Computed values

Q: What does SevenNet-l3i5 (machine-learned potential) give for MgMo2Pt3 (P4/mmm)?
A: The bulk modulus is 195 GPa.

Task: estimate the vdW-DF2 result for WZn2Ga (P4/mmm).
Answer: bulk modulus 105 GPa

Q: What does PBEsol give for SrMgAgZn (R3m)?
A: The bulk modulus is 36 GPa.

Q: What does r2SCAN give for rock-salt InP (Fm-3m)?
A: The bulk modulus is 85 GPa.
Experimentally, InP (Fm-3m) has a bulk modulus of 130 GPa (NaCl, high-pressure phase, extrapolated to zero pressure, ADXD).